First-principles data

Task: estimate the DFT (LDA) result for Bi_Te in orthorhombic Cu2CdGeSe2Te2 (space group Fmm2, No. 42) (1 out of 8).
Answer: energy of substitution 1.11 eV

Q: What does PET-OMat-S (machine-learned potential) give for Ta_Nb in tetragonal intermetallic NbCoAl (space group I4mm, No. 107) (1 out of 9)?
A: The energy of substitution is 0.01 eV.

Task: estimate the r2SCAN+D3(BJ) result for Fe_Ta (14-fold site) in tetragonal tantalum selenide (Ta2Se) (space group P4/nmm, No. 129) (1 out of 16).
Answer: energy of substitution 1.17 eV

Task: estimate the DFT-PBEsol result for Sn_Ge in hexagonal nickel germanide (Ni2Ge) (space group P63/mmc, No. 194) (1 out of 12).
Answer: energy of substitution 0.60 eV

Q: What does DFT-HSE06 give for Cr_Fe in monoclinic iron zirconium bromide (FeZrBr6) (space group C2/m, No. 12) (1 out of 4) (remark: doubtful: it includes the strain energy of another functional's geometry)?
A: The energy of substitution is 0.42 eV.

Task: estimate the r2SCAN+D4 result for S substituting for Br in BaH5O3Br (space group P4/nmm) (1 in 4).
Answer: energy of substitution 2.93 eV

Q: What does DFT-PBEsol give for Hg substituting for In in Ni2AuIn2 (space group P4/mbm) (1 in 12)?
A: The energy of substitution is 0.65 eV.

Task: estimate the DFT-HSE06 result for Pb_Bi in trigonal cesium bismuth chloride (Cs3Bi2Cl9) (space group P321, No. 150) (1 out of 4).
Answer: energy of substitution 0.99 eV